## Cs2RuCl6 (Fm-3m)
r2SCAN+D3(BJ) results
net magnetization: 0.22 μB/atom

## Cu3Au-type Mn₃Sb, (111) surface, film 8.7 angstroms in thickness
r2SCAN+rVV10 results
net magnetization: 2.98 μB/atom

## Ba2RhNi (R3m), (11-20) surface, 8.5 Å film
BEEF-vdW results
net magnetization: 0.17 μB/atom

## orthorhombic Mn₂VCo₆Ge₃ (#71)
DFT-r2SCAN results
net magnetization: 1.08 μB/atom